First-principles data

r²SCAN gives an In atom (neighbours O at 2.09, 2.09, 2.15, 2.17 and 2.23 Å; nearest metal Ga at 3.20 Å; 2.42 Å from the defect) at interstitial H (charge +1; as a hydroxyl; nearest metals In at 2.4 Å, In at 2.6 Å, Ga at 2.9 Å, In at 3.0 Å and Ga at 3.1 Å) in amorphous InGaZnO4 (remark: not checked against measurements; a learned potential made the glass; without the cell's charged background, about 0.2 eV higher per unit of positive charge; with the core hole its sign may differ) an In 1s BE shift (initial state only) vs. mean In BE of the defect-free film of 0.54 eV and an initial-state ΔBE(In 1s) vs. the same atom without the defect of 0.44 eV.